Simulation summary

| Crystal | Symmetry | Case | Functional | Remark | Surface energy [J m⁻²] |
|---|---|---|---|---|---|
| HfZrN2 | C2/m | (010) surface, 7.9 Å film | r2SCAN meta-GGA | - | 2.7 |
| tetragonal Mn3B2 | P4/mbm | (101) surface, 3.8 Å thick | PET-OMat-S (machine-learned potential) | - | 3.2 |
| monoclinic Zr2TiC2 | C2/m | (010) surface, 9.3 Å thick | PET-OMat-S (machine-learned potential) | - | 1.5 |
| tetragonal RuB | I41md | (110) surface, 9.0 Å thick | WC | doubtful: it includes the strain energy of another functional's geometry | 3.2 |
| Ga3NP2 | Imm2 | (010) surface, 10.9 Å film | HSEsol | doubtful: it includes the strain energy of another functional's geometry | 1.0 |
| PdNiZnIn | F-43m | (110) surface, 4.3 Å film | HSE06 hybrid DFT | doubtful: it includes the strain energy of another functional's geometry | 1.1 |
| tetragonal BaPd2InAl | P4/nmm | (100) surface, 6.8 Å thick | r2SCAN+rVV10 | - | 1.0 |
| orthorhombic Mg2Pd5Al | Pbam | (100) surface, 13.5 Å thick | HSE06 hybrid DFT | doubtful: it includes the strain energy of another functional's geometry | 1.5 |
| monoclinic W4Mo3 | C2/m | (001) surface, 15.6 Å thick | r2SCAN meta-GGA | - | 4.0 |
| orthorhombic TaPt2Ni | Pmmn | (100) surface, 8.8 Å thick | HSEsol+SOC | doubtful: it includes the strain energy of another functional's geometry | 2.5 |
| orthorhombic Au6Ag5Ge | Immm | (001) surface, 12.2 Å thick | HSE06 hybrid DFT | doubtful: it includes the strain energy of another functional's geometry | 0.9 |
| SrIrSi | P4/nmm | (100) surface, 12.2 Å film | DFT-LDA | doubtful: it includes the strain energy of another functional's geometry | 1.3 |
| tetragonal Zr2VMnGe2 | P-4m2 | (001) surface, 21.2 Å thick | DFT-LDA | doubtful: it includes the strain energy of another functional's geometry | 2.0 |
| Ag3Zn3In | P63/m | (0001) surface, 4.6 Å film | r2SCAN meta-GGA | - | 0.7 |
| cubic Ba2AuP | Fm-3m | (110) surface, 16.5 Å thick | HSE03 | doubtful: it includes the strain energy of another functional's geometry | 0.5 |
| monoclinic In5NP2As2 | Cm | (010) surface, 8.2 Å thick | r2SCAN meta-GGA | - | 0.6 |
| monoclinic Cu8Al3 | C2/m | (100) surface, 8.0 Å thick | r2SCAN+D3(BJ) | doubtful: it includes the strain energy of another functional's geometry | 2.4 |
| tetragonal Ca4Zn3In | I4/mmm | (100) surface, 7.8 Å thick | DFT-LDA | doubtful: it includes the strain energy of another functional's geometry | 1.0 |
| tetragonal MoPd3 | I4/mmm | (100) surface, 5.7 Å thick | vdW-DF3-opt2 | - | 2.5 |
| hexagonal Ru3Ir | P63/mmc | (0001) surface, 8.6 Å thick | vdW-DF3-opt1 | doubtful: it includes the strain energy of another functional's geometry | 3.0 |
| tetragonal PdCu2 | I4/mmm | (001) surface, 8.9 Å thick | r2SCAN meta-GGA | - | 1.8 |
| Nb2Ni | I4/mcm | (100) surface, 9.2 Å film | GGA-PBEsol | - | 2.8 |
| orthorhombic MoCoNi2Si5 | Imm2 | (010) surface, 3.8 Å thick | DFT-LDA | doubtful: it includes the strain energy of another functional's geometry | 2.1 |
| BaV2O6 | P21/c | (010) surface, 10.6 Å film | GGA-PBEsol | - | 0.5 |